{"formula": "sodium tetrathiostannate (Na4SnS4)", "sg": "#114", "case": "(001) facet, 3.5 Å thick layer", "xc": "DFT (PBE)", "remark": "doubtful: it includes the strain energy of another functional's geometry", "surface energy γ [J/m^2]": 0.4}
{"formula": "N3NbTaV", "sg": "#38", "case": "neutral vanadium-on-Nb antisite defect, relative to the pure elements, supercell of 30 atoms", "xc": "DFT (PBE)", "defect formation energy [eV]": 0.1}
{"formula": "strontium titanate (SrTiO3)", "sg": "#160", "case": "Bi incorporated on the Ti sublattice (Bi_{Ti}), 1/7 substitution", "xc": "BLYP", "net spin magnetization integrated over the cell [Bohr magnetons]": 1, "maximum local spin moment [Bohr magnetons]": 0.189}
{"formula": "KBiO3", "sg": "R-3c", "xc": "DFT (PBEsol)", "V/N [A^3/atom]": 15}
{"formula": "Al2EuGaPt", "sg": "#42", "xc": "PBEsol+U", "electronic density of states near the Fermi level (within about 0.4 eV) [states/eV per atom]": 0.456, "spin polarization near E_F [%]": 9.84, "maximum local spin moment [Bohr magnetons]": 6.693}
{"formula": "GST124 (GeSb2Te4)", "sg": "#12", "xc": "DFT (PBE)", "V/N [A^3/atom]": 30}
{"formula": "CdO2Zn", "sg": "#160", "xc": "PET-OMat-S (machine-learned potential)", "V/N [A^3/atom]": 15}
{"formula": "Fe5Pt2Ni3", "sg": "P4/mmm", "case": "Ru substituting for Fe (next to 4 Fe and 8 Pt), 10% Ru", "xc": "DFT (PBEsol)", "electronic density of states near the Fermi level (within about 0.4 eV) [states/eV per atom]": 0.887, "spin polarization near E_F [%]": -36.80, "net spin magnetization integrated over the cell [Bohr magnetons]": 29.55, "maximum local spin moment [Bohr magnetons]": 2.792}
{"formula": "Al3GaIn2N6", "sg": "#1", "xc": "DFT (PBE)", "mean separation ⟨d⟩ between indium and its 4 closest neighbors [Å]": 2.186}
{"formula": "AlGaO3", "sg": "#160", "case": "nanosheet, 2 layers thick", "xc": "SevenNet-0+D3(BJ) (machine-learned potential)", "remark": "doubtful: the reference from which the result counts may be unsound", "cleavage energy E_cl [J/m^2]": 1.0}
{"formula": "hexagonal molybdenum ditelluride", "measured": "band gap 1.0 eV (single crystal, resistivity versus temperature)", "xc": "HSE06@PBE", "computed band-gap energy [eV]": 1.1}
{"formula": "tungsten mononitride (WN)", "sg": "#194", "case": "(10-10) facet, 9.8 Å thick layer", "measured": "WN (phase not stated): work function 5 eV (capacitor top electrode material)", "xc": "DFT (PBEsol)", "work function Φ [eV]": 4.6}
{"formula": "BiSSbTe2", "sg": "#8", "xc": "DFT (PBEsol)", "remark": "doubtful: the gap is so narrow that the bands may be inverted", "CBM effective mass [m_e]": 0.21}
{"formula": "Al2Cd", "case": "slab cut parallel to the (100) plane, parent-cubic {110} orientation, thickness of about 7 Å, with replacement of the outermost cadmium by magnesium", "xc": "DFT (PBEsol)", "electronic density of states near the Fermi level (within about 0.2 eV) [states/eV per atom]": 0.426}
{"formula": "AgInSSe(11-20) surface", "sg": "#160", "case": "7.7 Å thick layer", "xc": "PET-MAD-S 1.6 (machine-learned potential)", "surface energy γ [J/m^2]": 0.3}
{"formula": "ferrous chloride (FeCl2)", "sg": "#136", "case": "(100) facet, 5.9 Å thick layer", "xc": "DFT (PBE)", "remark": "not the ground state", "spin polarization near E_F [%]": -100, "maximum local spin moment [Bohr magnetons]": 3.417}
{"formula": "N2NbSY(11-20) surface", "sg": "#187", "case": "7.3 Å thick layer", "xc": "DFT (PBEsol)", "mean distance to the closest neighbouring atom [Å]": 2.119, "distance between the top and bottom atomic planes of the slab [Å]": 8.091, "minimum distance between any two atoms [Å]": 1.840}
{"formula": "AsNb2P", "sg": "#1", "case": "Mo incorporated on the Nb sublattice (Mo_{Nb}) (site 2 of 4), 1/12 substitution", "xc": "DFT (LDA)", "remark": "doubtful: it includes the strain energy of another functional's geometry", "ΔE_sub [eV]": 0.9}
{"formula": "S2Se2TaZr", "sg": "#6", "case": "nanosheet, 1 ML", "xc": "rev-vdW-DF2", "E_f [eV/atom]": -1.2}
{"formula": "chromium monosilicide (CrSi)", "sg": "#198", "xc": "DFT (PBE)", "electronic density of states near the Fermi level (within about 0.2 eV) [states/eV per atom]": 1.048}
{"formula": "LiMgO4V", "sg": "#63", "case": "neutral missing vanadium atom (Va_{V}), relative to the pure elements, supercell of 28 atoms", "xc": "DFT (PBEsol)", "defect formation energy [eV]": 16.1}
{"formula": "aluminum nitride (AlN)", "case": "(10-10) facet, 10.8 Å thick layer", "measured": "AlN (P63mc): ionisation energy 9.5 eV (air-exposed epitaxial film, unchanged after sputter and anneal, synchrotron ARUPS)", "xc": "DFT (PBE)", "IP [eV]": 5.7}
{"formula": "Al2AsP", "sg": "#8", "case": "neutral missing Al atom (V_{Al}) (site 1 of 6), relative to the pure elements, supercell of 48 atoms", "xc": "MACE-MPA-0 (machine-learned potential)", "defect formation energy [eV]": 3.7}
{"formula": "GaInN3Sc", "sg": "#11", "xc": "DFT (PBE)", "polycrystalline shear wave velocity [km s⁻¹]": 3.814, "elastic Debye temperature θ_D [K]": 560.8}